Simulation summary

A (0001)-cut slab of Ta5Mo2 (about 13 Å thick ({111} on the underlying cubic axes), with Nb for the outermost Ta) was studied in HSE06, where its computed energy band gap equals 0.00 eV.

The (001) surface of Mg2Y (space group I41/amd) (6.9 Å film) was studied in HSE06 (remark: doubtful), where its workfunction equals 2.87 eV.

The neutral nickel vacancy (site 1 of 3) in monoclinic Pt6PdNi8 (space group C2/m, No. 12) (30-atom cell) was studied in r2SCAN, where its average outward displacement of the defect's nearest neighbors equals -0.022 angstrom and its maximum displacement of a host atom from its unrelaxed position equals 0.037 angstrom.

Within SevenNet-0 (machine-learned potential), Cd8S2O3SeTe2 (space group Pmm2) (remark: doubtful: it relaxed to a cell whose proportions differ from the given one's by over 8%) is found to have a heat of formation of -0.66 eV/atom.

Lead incorporated on the yttrium sublattice (6-fold site) in X2 phase yttrium orthosilicate (1 in 8) was studied in optB88-vdW (remark: doubtful: it includes the strain energy of another functional's geometry), where its substitutional energy equals 8.13 eV.

Within SOGGA, the (11-20) facet of rhombohedral CuFeSb (space group R3m, No. 160) (4.1 Å film) is found to have a total magnetic moment per atom of 1.04 μB/atom.

The (010) facet of monoclinic ordered Cd0.2Zn0.8S0.4Te0.6 (space group Cm, No. 8) (6.2 Å film) was studied in PBEsol, where its E_vac − E_CBM equals 3.72 eV.

Within r2SCAN+D3(BJ)-ATM, tetragonal Sc3Rh2Ag (space group P4/mmm, No. 123) (remark: doubtful: the k-mesh, or the interpolation on it, may be too coarse) is found to have a D(E) averaged from about 0.2 eV below to about 0.2 eV above EF of 0.460 states/eV per atom.

A sheet of Bi2Sb3GaTe9 (space group Cm) (2 layers) was studied in r2SCAN+D3(BJ) (remark: doubtful), where its ionization potential (IP) equals 5.11 eV.

The (010) facet of monoclinic PbSnSSe (space group P21/m, No. 11) (6.3 Å film) was studied in HSE12s, where its E_vac − E_CBM equals 3.79 eV.

tetragonal Zn3Ga2Sn3N8 (space group P-4, No. 81) was studied in PET-MAD-S 1.6+D3(BJ) (machine-learned potential), where its bulk modulus B equals 158 GPa.

Silver incorporated on the bismuth sublattice in orthorhombic Sc4ZrNi2Bi (space group Fmmm, No. 69) (1 in 4) was studied in optPBE-vdW (remark: doubtful: it includes the strain energy of another functional's geometry), where its substitutional energy equals 1.10 eV.

Ga substituting for Al in Heusler ScPd2Al (space group Fm-3m) (1 in 8) was studied in r2SCAN+SOC, where its D(E) averaged from about 0.4 eV below to about 0.4 eV above EF equals 0.478 states/eV per atom.

The (101) surface of TiBi2 (space group I4/mcm) (4.5 Å film) was studied in r2SCAN+rVV10 (remark: doubtful: it includes the strain energy of another functional's geometry), where its surface energy γ equals 0.77 J m-2.

Within MS2, carbon incorporated on the nitrogen sublattice (next to 2 Ge and 2 Si) in orthorhombic ordered Sn0.5GeSi1.5N4 (space group Imm2, No. 44) (1 in 16) (remark: doubtful: it includes the strain energy of another functional's geometry) is found to have a substitutional energy of 3.31 eV.

Within HSE06, monoclinic Sr4Cu15AgAs8 (space group Cm, No. 8) is found to have a D(E) averaged from about 0.4 eV below to about 0.4 eV above EF of 0.149 states/eV per atom.